Q: What does r²SCAN+U give for monoclinic K3UCl6 (P21/c)?
A: The electron effective mass at 13° from the normal to the ab plane is 36 mₑ, the electron effective mass along b is 46 mₑ and the electron mass 13° off the a-axis is 50 mₑ.

Task: estimate the r²SCAN+rVV10 result for monoclinic VOF3 (Pc).
Answer: electron effective mass along the c axis 2.2 mₑ and electron effective mass along b 15 mₑ

Task: estimate the r²SCAN+rVV10 result for monoclinic Dy(H2PO2)3 (C2/m).
Answer: electron effective mass along b 1.1 mₑ, effective mass of electrons at an angle of 4° to the crystallographic c axis 1.3 mₑ and electron mass in a direction 4° away from the perpendicular to the b–c plane 5.2 mₑ

Q: What does r2SCAN meta-GGA give for trigonal PbCdTeO6 (P-31c)?
A: The me* (∥ ab) is 0.22 mₑ and the electron effective mass along the c axis is 0.27 mₑ.